{"compound": "diamond cubic Si", "system": "Au_Si–C_Si pair, charge -1, spin 1, about C3v symmetry, nucleus: Si with 4 Si at 2.35 to 2.38 Å, 5.51 Å from the atom with the most spin, mean of 3 alike", "method": "HSE06", "remark": "the isotropic part lacks core polarization", "²⁹Si HFC Axx (principal value of smallest magnitude) [MHz]": -4.01, "²⁹Si hyperfine parameter A2 (principal values ordered by magnitude) [MHz]": -4.02, "largest-magnitude principal component of A(²⁹Si) [MHz]": -5.51}
{"compound": "4H-SiC", "system": "As_Si–V_Si pair, 4H polytype, charge -1, spin 1, on the quasi-cubic site of Si and the quasi-cubic site of Si, about C1 symmetry, nucleus: Si with 4 C at 1.83 to 1.90 Å, 1.83 Å from the atom with the most spin, the higher in isotropic coupling's size of 2 such", "method": "HSE06", "remark": "the isotropic part lacks core polarization", "²⁹Si HFC Axx (principal value of smallest magnitude) [MHz]": 16.6, "²⁹Si hyperfine parameter A2 (principal values ordered by magnitude) [MHz]": 16.7, "largest-magnitude principal component of A(²⁹Si) [MHz]": 17.2}